Calculated properties

compound & symmetry & case & theory & theoretical band-gap energy [eV] \\
\hline
CaMg$_{2}$S$_{3}$ & Immm & (010) surface plane, 5.4 Å thick & HISS & 4.65 \\
Fe$_{2}$Pt$_{2}$Ni$_{3}$ & I4/mmm & - & BLYP+SOC & 0.00 \\